| formula | symmetry | case | theory | remark | result |
|---|---|---|---|---|---|
| ZnInAlSnN4 | Pc | - | QSGW with the vertex | - | QP energy gap at the vertex-corrected QSGW level 2.71 eV; vertex-corrected QSGW direct band gap 2.71 eV |
| CdZn₃As₄O₁₄ | P2₁ | - | r2SCAN | - | ρ 4.96 g/cm^3; E_compound − E_competing phases 21 meV atom⁻¹; cohesion energy 4.04 eV per atom |
| CuHf2Ge2Se6 | Pmn21 | - | r²SCAN+D4 | - | net spin moment 0.0 Bohr magnetons per atom |
| CuV2O6 | P-1 | transition: Néel | HSE06 fit to orders | - | HSE06 Weiss constant from a fit to ordered spin states -10 K |
| Na2PdBr2Cl2 | Cmce | - | G0W0 with spin-orbit coupling | - | calculated E_gap 2.1 eV |
| KBa₇In₄Nb₄O₂₄ | P4̄3m | - | r2SCAN | - | average volume per atom 14 Å3/atom |
| GeTa₂O₆ | P1̄ | - | r²SCAN+rVV10 | - | G 74 GPa; Young's modulus 188 GPa |
| lithium indate | Pmm2 | vacant O site | the study of a defect (r²SCAN, against HSE06's band edges, with one trapped carrier's self-interaction removed) | - | O vacancy formation energy under O-poor conditions with the Fermi level at mid-gap -1.01 eV |
| LiSr₁₀Au₃O₁₅ | Cm | (110) surface | r²SCAN+rVV10 | may be polar | surface energy σ 1.1 J/m^2 |
| CdSn₄Te₅ | I4/m | - | r²SCAN+rVV10 | - | average volume per atom 31 Å3/atom |
| La₃CuO₂S₃ | Pnma | - | r2SCAN | - | net spin moment 0.0 Bohr magnetons per atom |
| KTlIn2Ta3WO12 | P-1 | - | r2SCAN | - | ρ 7.80 g/cm^3; cohesion energy 6.09 eV per atom; density of states at the Fermi level 0.14 per eV per atom |
| SrCN2 | Pa-3 | N vacancy | the study of a defect in DD-RSH-CAM (with r²SCAN+rVV10's lattice and size correction) | - | DD-RSH-CAM depth of the anion-vacancy donor level below the CBM 2.14 eV; defect acceptor ionization energy EA − EV from DD-RSH-CAM 5.68 eV; deepest defect level from the nearest band edge (DD-RSH-CAM) 2.14 eV |
| Y₃Ir | Pnma | elements: metals | r2SCAN | - | lowest antisite pair formation energy 4.41 eV |
| KSc(CO₃)₂ | R3̄c | (011̄8) surface | r2SCAN | - | surface energy σ 0.5 J/m^2 |
| Ba15EuSc16O40 | Pm | - | r2SCAN | - | formation energy per atom -3.4 eV per atom |
| Cs₂Ba₃Ag₁₈ | R3̄m | - | r²SCAN+rVV10 | - | bulk modulus B 27 GPa |
| AsS₃ | I2₁3 | - | r²SCAN+rVV10, without spin-orbit coupling, over all directions | - | me* 2.08 m_e |
| CaLuSi₂ | Pmma | (001) surface | r2SCAN | - | surface energy σ 0.5 J/m^2 |
| BaSr2Sc6Zr6Sb6S3 | Pmmn | - | r2SCAN | - | average volume per atom 24 Å3/atom |
| Rh2GaAs | P21 | - | r²SCAN+rVV10 | - | average volume per atom 14 Å3/atom |
| Cs₂Mg₂₅H₅₂ | C2/m | - | HSE06 | - | calculated E_gap 3.9 eV |
| Mn6Sn2B | Fm-3m | - | r2SCAN | - | formation energy per atom -0.1 eV per atom |
| Na₂ReO₄ | Fd3̄m | - | r2SCAN | - | net spin moment 0.1 Bohr magnetons per atom |
| LiCaAs | Pnma | - | HSE06 | - | calculated smallest direct gap 1.80 eV; calculated E_gap with SO coupling 1.73 eV |
| orthorhombic inverse perovskite Ca₃GeO | Pnma | (001) surface | r2SCAN | - | ionization potential (IP) 1.9 eV |
| Ge₈AsTe | Cmc2₁ | - | r²SCAN+D4 | - | ρ 5.18 g/cm^3; E_compound − E_competing phases 21 meV atom⁻¹ |
| SnAs₂O₇ | P2₁2₁2₁ | - | r2SCAN | - | ρ 4.17 g/cm^3; E_compound − E_competing phases 80 meV atom⁻¹; cohesion energy 4.27 eV per atom |
| CsNb₂AsSe₂ | P6̄m2 | - | r²SCAN+rVV10 | - | average volume per atom 22 Å3/atom |
| LiPrSi₂O₆ | C2/c | - | r2SCAN | - | ρ 4.31 g/cm^3; E_compound − E_competing phases 69 meV atom⁻¹ |
| Be2GeSiAs4 | P21 | - | r²SCAN+rVV10 | - | E_compound − E_competing phases 14 meV atom⁻¹ |
| Pb₃HgRu₄O₁₄ | Pmna | neutral vacant O site | r2SCAN | - | total magnetic moment change ΔM upon vacancy formation -0.64 Bohr magnetons |